Simulation summary

compound & system & method & remark & adsorption-induced change in the spin magnetic moment of the ferromagnetic slab [μB per molecule] \\
\hline
bare (0001)-oriented cobalt surface & ordered monolayer of the carboxylic acid C7H5F9O2 (R-COOH → RCOO* + ½ H2, R = 1H,1H,2H,2H-perfluorohexyl), coverage 3.17 molecules nm⁻², 1 per surface cell & rev-vdW-DF2 & not checked against measurements; uncertain by about 0.2 μB & 0.0 \\
bare (111)-oriented nickel surface & ordered monolayer of the phosphonic acid C8H19O3P (R-PO(OH)2 → RPO3H* + ½ H2, R = octyl), coverage 4.81 molecules nm⁻², 1 per surface cell & optB88-vdW on rev-vdW-DF2 geometries & not checked against measurements; uncertain by about 0.2 μB & 0.2 \\